We ran r2SCAN+rVV10 on AlZn₂Hf₅ (Fmmm) and found that its theoretical band-gap energy is 0.00 eV.
When SnLa₂SrO₆ (001) (P2₁/c) (12.0 Å thick film) is calculated with HSE, the theoretical band-gap energy is 3.38 eV.
We ran HISS on InZnHf₂ (110) (P4/mmm) (10.7 Å thick film) and found that its theoretical band-gap energy is 0.00 eV.
When Ta₅Ti (010) (P2₁/m) (9.2 Å thick film) is calculated with GGA-PBEsol, the theoretical band-gap energy is 0.00 eV.
When Ga₂Au₂Y (100) (I4/mmm) (4.0 Å thick film) is calculated with HSE, the theoretical band-gap energy is 0.00 eV.
When the (110) surface of Cs2GeBr6 (Fm-3m) (15.1 Å film) is calculated with HSE03, the theoretical band-gap energy is 2.01 eV.
When Sn₂Al₃RhSc₃ (P6̄2m) is calculated with r2SCAN-L, the theoretical band-gap energy is 0.00 eV.
We ran GGA-PBEsol on Al₂ZnTi₃ (101) (P4/mmm) (10.8 Å thick film) and found that its theoretical band-gap energy is 0.00 eV.
When TiZrAs₂Te₂ (Imm2) is calculated with HSE, the theoretical band-gap energy is 0.00 eV.
We ran HSE12s on the (10-10) surface of Ba2LaAg6 (P6/mmm) (7.2 Å film) and found that its theoretical band-gap energy is 0.00 eV.
When Bi₂Mn₂Ba (I4/mmm) is calculated with HSE12 (remark: not the ground state), the theoretical band-gap energy is 0.00 eV.
When NiPd₂ (110) (Immm) (10.8 Å thick film) is calculated with HSE, the theoretical band-gap energy is 0.00 eV.
When ScPdCuNi3 (R3m) is calculated with DFT-LDA, the theoretical band-gap energy is 0.00 eV.
When Cu₅Sb (C2/m) is calculated with DFT-LDA, the theoretical band-gap energy is 0.00 eV.
We ran HISS on K₅RbP₂ (112̄0) (P3m1) (11.3 Å thick film) and found that its theoretical band-gap energy is 0.53 eV.
When PdLaAs (Cmcm) is calculated with GGA-PBEsol, the theoretical band-gap energy is 0.00 eV.